Computed values

HfNbZr3 (space group #2); DFT-HSE06; density of states within about 0.2 eV of the Fermi level: 0.878 states/eV per atom
ordered Al0.5Ga3.5C3 (space group #6); DFT-r2SCAN; density: 5.700 g/cm³; mean distance to the nearest neighbour: 2.005 Å; lattice constant a: 5.843 Å; lattice constant b: 3.374 Å; lattice constant c: 8.890 Å; β of the conventional cell: 102.6 °
HfMg3Sc4 (space group #123), neutral vacancy on the scandium sublattice (VSc) (next to 8 Mg and 4 Sc), 32-atom host supercell, chemical potentials taken from the elemental phases; r2SCAN-L (remark: doubtful: it includes the strain energy of another functional's geometry); defect formation energy: 1.55 eV
MgP4Si2Zn (space group #82), tin incorporated on the phosphorus sublattice (SnP), 1-in-16 replacement; DFT-HSE06; substitution energy: 2.52 eV
Al2NbRhRu2(110) slab (space group #99), d_slab = 4.3 Å; DFT-PBEsol; surface energy: 2.37 J/m2
Ba2Sr4Te5S (space group P-1); GAM; volume: 40.1 Å³/atom
Ba4O6Rh (space group #139), neutral vacancy on the oxygen sublattice (VO) (next to 1 Rh), 33-atom simulation cell; DFT-r2SCAN; largest shift of a host atom: 0.241 Å
AuCu2Zn (space group #119); MACE-MPA-0 (machine-learned potential); bulk modulus: 126 GPa
Ca4FeO5(001) slab (space group #87), d_slab = 9.4 Å; r2SCAN+rVV10 (remark: doubtful: the run may have ended in a false, metastable or unconverged electronic or spin state); ionization energy: 1.74 eV
PdSnTi6 (space group #200), neutral titanium on the tin site (TiSn), 32-atom host supercell, chemical potentials taken from the elemental phases; PET-MAD-S 1.6 (machine-learned potential); defect formation energy: 1.36 eV
Mo3Pd13 (space group #38), copper incorporated on the palladium sublattice (CuPd) (site 1 of 7), 1-in-26 replacement; DFT-r2SCAN; lattice constant a: 7.644 Å; lattice constant b: 7.882 Å; lattice constant c: 7.882 Å; mean distance from the doped site to its 12 nearest neighbours: 2.733 Å; change in volume per atom: -0.513 %
CaF6Mn (space group #225); PBEsol+SOC; largest spin moment on one atom: 2.670 μB; largest orbital moment on one atom, in size: 0.025 μB
AsGa6PSb4 (space group #5); DFT-HSE06; mean distance from As to its 4 nearest neighbours: 2.491 Å; mean distance from Sb to its 4 nearest neighbours: 2.642 Å
ordered GeS0.25Te0.75 (space group #8), phosphorus incorporated on the tellurium sublattice (PTe) (site 1 of 4), 1-in-12 replacement; DFT-r2SCAN; lattice constant a: 23.87 Å; lattice constant b: 8.020 Å; lattice constant c: 4.402 Å; mean distance from the doped site to its 6 nearest neighbours: 2.862 Å; change in volume per atom: -2.015 %
F6LiTc (space group #225); DFT-r2SCAN; lattice constant a: 7.718 Å
Ge3OZr5 (space group #162), hafnium incorporated on the zirconium sublattice (HfZr) (8-fold site), 1-in-30 replacement; DFT (LDA); density of states within about 0.4 eV of the Fermi level: 0.447 states/eV per atom
AlGaS3 (space group #62); DFT-r2SCAN; lattice constant a: 9.843 Å; lattice constant b: 3.572 Å; lattice constant c: 11.88 Å
Al3MgZr12 (space group #123), nickel incorporated on the aluminum sublattice (NiAl) (site 2 of 2), 1-in-6 replacement; SevenNet-l3i5 (machine-learned potential); substitution energy: 1.48 eV
C2HfTa3 (space group #164); DFT-PBEsol; bulk modulus: 229 GPa
Al8YZr3 (space group #160); DFT-r2SCAN; density of states within about 0.4 eV of the Fermi level: 0.367 states/eV per atom
Ge3Pt4SiTi4 (space group #160); DFT-HSE06; theoretical widest gap near the Fermi level: 1.652 eV; theoretical gap between filled and empty levels: 1.652 eV
NbMoSi2C4 (space group P3m1), In substituting for Mo, 1 in 4; MS-PBEl (remark: doubtful: the average over energy may be far from the value at the Fermi level itself, and can even change the other way); density of states within about 0.4 eV of the Fermi level: 0.405 states/eV per atom
Ca2GaRh4Sn3 (space group #21), bismuth incorporated on the tin sublattice (BiSn) (4-fold site), 1-in-9 replacement; DFT-PBEsol; substitution energy: 0.81 eV
Al3As8GaSr6 (space group #1); DFT-HSE06; mean distance from Al to its 4 nearest neighbours: 2.493 Å